{"formula": "bare w-ZnO(10-10)", "case": "ordered monolayer of the carboxylic acid C13H10O2 (R-COOH → RCOO* + H*, R = biphenyl-4-yl, H* on a surface anion), molecules packed at 2.39 per nm², 2 to a cell", "xc": "rev-vdW-DF2", "remark": "this kind of calculation missed its lab check; such tilts were far too large", "average chain tilt angle with respect to the surface normal [°]": 61}